DFT results

r²SCAN predicts that the B_Mg–Ga_Mg pair in MgO (defect charge of 0) (remark: such values missed their lab check, which had only other elements) has an initial-state Mg 2p binding-energy shift from the perfect crystal (mean over 2 atoms 2.6 Å from the defect's centre) of 0.29 eV and an initial-state Mg 2p binding-energy shift from the perfect crystal (mean over 2 atoms 2.7 Å from the defect's centre) of 0.11 eV.